## Cl8 Li2 Pb1 Pu1 in P-1
r2SCAN+U results
fully spin-polarised energy range at the top of the valence band: 0.13 eV
fully spin-polarised energy range at the bottom of the conduction band: 1.06 eV

## Hf2 Ir3 Si1 in R-3m
r²SCAN results
calculated band gap with SOC: 0.00 eV